Computed values

θ-Al2O3 (C2/m), Hf on Al's site next to a vacancy of Al, charge 0, spin 1, on the Al site with 4 O at a mean 1.77 Å and the Al site with 4 O at a mean 1.77 Å, about Cs symmetry by DD-PBE0 on HSE06 geometries (remark: the ground state is unsure) → spin population summed over all Al atoms -0.03 electrons, spin population summed over all Hf atoms 0.00 electrons, spin population summed over all O atoms 2.03 electrons
wurtzite aluminium nitride, carbon at the nitrogen position complexed with hafnium at the aluminum position (C_N–Hf_Al), charge state -1, total spin 1/2, point group approx. Cs by HSE06 → spin population summed over all Al atoms 0.40 electrons, spin population summed over all C atoms 0.02 electrons, spin population summed over all Hf atoms 0.28 electrons, spin population summed over all N atoms 0.30 electrons